BiSbSe$_2$Te, ultrathin sheet, 2L, parallel orientation, Se eclipsing Se by PBE+D3(BJ) => valence band maximum below the vacuum level 5.42 eV
monoclinic Al$_3$Ga$_3$P$_2$As$_2$Sb$_2$ in Pm, 1:1 superlattice by PET-OMAD-S (machine-learned potential) => bulk elastic modulus 61 GPa
trigonal ordered W$_{0.5}$Mo$_{0.5}$Se$_{0.5}$S$_{0.5}$Te in P3m1, 1:1 superlattice by HSE06@PBE => computed energy gap 0.98 eV
Cd2ZnHgS2Se2 in P3m1, 3 + 3 superlattice by PBE => computed energy gap 0.00 eV
WSeTe, sheet by LDA => computed energy gap 1.40 eV
rhombohedral ordered Mo$_{0.5}$W$_{0.5}$O$_3$ in R-3m, 2:2 superlattice by PET-OMAD-S (machine-learned potential) => bulk elastic modulus 224 GPa
MoSe$_2$ (molybdenum diselenide), ultrathin sheet, 2L, θ = 180°, Se-over-hollow registry by PBE+D3(BJ) => cell parameter a 3.281 Å, mean nearest-neighbour distance 2.527 Å, z$_{max}$ − z$_{min}$ of the atomic positions 9.783 Å, spacing d between monolayer centers in the bilayer 6.434 Å
ZrSnS4 in C2/m by LDA (remark: doubtful: it includes the strain energy of another functional's geometry) => enthalpy of formation -1.03 eV per atom
hexagonal HfWN$_2$ in P-6m2 by MACE-MPA-0 (machine-learned potential) => cell volume per atom 10.8 Å3/atom
rhombohedral ordered HfTa$_{0.5}$Nb$_{0.5}$CN in R3m, 2:2 superlattice by PET-OMat-S (machine-learned potential) => enthalpy of formation -1.15 eV per atom
Bi$_2$Se$_2$Te, ultrathin sheet by PBE+rVV10L => valence band maximum below the vacuum level 5.92 eV
Sn3Si in P-4m2 by GFN1-xTB (tight binding) => cell volume per atom 30.6 Å3/atom
CdZnS2 in P3m1 by PBEsol => cell volume per atom 21.8 Å3/atom
CrSe$_2$ (chromium diselenide), ultrathin sheet by HSE06 => largest atomic spin magnetic moment 2.900 μ_B
monoclinic ordered GaP$_{0.5}$As$_{0.25}$Sb$_{0.25}$ in Cm by PET-OMAD-S (machine-learned potential) => enthalpy of formation -0.27 eV per atom
tetragonal ordered AlP$_{0.5}$As$_{0.5}$ in P-4m2 by HSE06@PBE => computed energy gap 1.91 eV
monoclinic ordered Ta$_{0.5}$Nb$_{0.5}$Re in C2/m by r2SCAN => mean interatomic distance between tantalum and its 8 nearest neighbouring atoms 2.758 Å
trigonal ordered Zr$_{0.5}$Ti$_{0.5}$S$_2$ in P-3m1 by LDA => C44 18.17 GPa, Poisson's ratio (Voigt–Reuss–Hill average) 0.207
Ce$_2$TeI$_2$, ultrathin sheet, parallel bilayer, I-on-Te stacking by PBEsol => mean density of states in a window of roughly ±0.2 eV centred on E$_F$ 2.840 states/eV per atom, spin polarization near E$_F$ 81.84 %, largest atomic spin magnetic moment 1.027 μ_B
CdBr$_2$ (cadmium(II) bromide), ultrathin sheet, 2L, parallel orientation, Br eclipsing Br by HSE06 => electron affinity 3.72 eV
monoclinic Ta$_2$Nb$_4$C$_3$N$_3$ in Pc, 2:2 superlattice by PBE => mean interatomic distance between nitrogen and its 6 nearest neighbouring atoms 2.254 Å, mean interatomic distance between carbon and its 6 nearest neighbouring atoms 2.251 Å
Cr$_2$Se$_2$Te, ultrathin sheet, bilayer, 180° twist, Te on top of Se by r2SCAN+rVV10 (remark: doubtful) => electron affinity 5.54 eV
cubic Cu (copper) in Fm-3m by WC+SOC => mean density of states in a window of roughly ±0.4 eV centred on E$_F$ 0.306 states/eV per atom
trigonal Cd$_2$MnNiS$_4$ in P3m1, 1:1 superlattice by SevenNet-0 (machine-learned potential) => C44 9.07 GPa, Poisson's ratio (Voigt–Reuss–Hill average) 0.382, polycrystalline longitudinal sound velocity 3.949 km/s, isotropic aggregate V$_S$ 1.726 km/s, θ$_D$ from elastic constants 206.6 K
MoS2, sheet, two layers, parallel, S over S by optB86b-vdW => valence band maximum below the vacuum level 5.86 eV
PtSSe, ultrathin sheet by PBE (remark: doubtful) => electron affinity 4.81 eV
perovskite MgAgF$_3$ by LDA => conduction-band effective mass 0.43 m0
monoclinic Fe$_2$CuPtNi$_4$ in P2/m, 2:2 superlattice by SevenNet-0 (machine-learned potential) => enthalpy of formation 0.00 eV per atom
zinc-blende gallium antimonide by AM05 => cell volume per atom 29.3 Å3/atom
monoclinic ordered Al$_{0.5}$In$_{0.5}$GaNAs in Pc, 2:2 superlattice by PBE => D$_{calc}$ 5.280 g/cm^3, mean nearest-neighbour distance 2.119 Å, cell parameter a 6.156 Å, lattice constant b 7.410 Å, unit cell dimension c 6.331 Å, lattice parameter β (conventional cell) 90.02 degrees
rhombohedral ordered Hg$_{0.5}$Zn$_{0.5}$Se$_{0.5}$Te$_{0.5}$ in R3m by PBEsol => cell parameter a 4.315 Å, unit cell dimension c 21.03 Å, D$_{calc}$ 6.945 g/cm^3, mean nearest-neighbour distance 2.538 Å, mean interatomic distance between mercury and its 4 nearest neighbouring atoms 2.694 Å
tetragonal ordered CsI$_{0.5}$Br$_{0.5}$ in P4/mmm, 1:1 superlattice by AM05 => average high-frequency dielectric constant 3.111, direction-averaged n(0) 1.764, Δn (n$_e$ − n$_o$) 0.009